| Crystal | Space group | Case | Method | Remark | E_surf [J/m2] |
|---|---|---|---|---|---|
| cuprous sulfate (101) | No. 88 | - | r²SCAN+U+rVV10 | may be polar | 0.43 |
| copper(II) metasilicate (100) | No. 10 | - | r²SCAN+U | - | 0.11 |
| MoN7Ta6 (10-10) | No. 174 | - | r²SCAN | - | 2.81 |
| Zr3V2Si3C | P63/mcm | (11-20) surface | r²SCAN | - | 2.20 |
| Pt4Ge | Cmmm | (010) surface | r²SCAN | - | 1.40 |
| F12LiMg4Rh (110) | No. 109 | - | r²SCAN | - | 0.91 |
| Cu3Ge4Ni9P2 (10-11) | No. 189 | treated as non-magnetic | r²SCAN | - | 1.18 |
| AsBe3LiTe3Zn (11-22) | No. 156 | - | r²SCAN | - | 0.44 |
| CoRb5Se4 (131) | No. 36 | - | r²SCAN+rVV10 | may be polar | 0.29 |
| BiIn2Sn (101) | No. 99 | - | r²SCAN+rVV10 | perhaps lowered by a distortion | 0.47 |
| Cl6HfZr2 (011) | No. 8 | - | r²SCAN+rVV10 | may be polar | 0.71 |
| strontium calcium orthosilicate (101) | No. 14 | - | r²SCAN | - | 0.92 |
| aluminium antimonide (21-30) | No. 186 | - | r²SCAN | - | 0.69 |
| CoNb2OsSn2 (110) | No. 122 | - | r²SCAN | - | 1.93 |
| Bi6N8O32TcTh (110) | No. 8 | - | r²SCAN+rVV10 | may be polar | 0.18 |
| LiMnPd2 (110) | No. 225 | - | r²SCAN | - | 1.32 |
| Mg5Sb4O15 | P1 | (100) surface | r²SCAN | may be polar | 1.66 |
| LaAuI2 | C2/m | (201) surface | r²SCAN+rVV10 | perhaps lowered by a distortion | 0.23 |
| barium borate (01-15) | No. 148 | - | r²SCAN | - | 0.37 |
| Ga2NiSc (170) | No. 63 | treated as non-magnetic | r²SCAN | - | 1.59 |
| HMg16NaTe31Zn15 (010) | No. 8 | - | r²SCAN | - | 0.30 |
| OOs2SnTi3 (111) | No. 227 | - | r²SCAN | - | 1.73 |
| P4Rh4U3 (121) | No. 71 | - | r²SCAN | - | 1.31 |
| PdRhTe2 | P-3m1 | (10-11) surface | r²SCAN | - | 0.44 |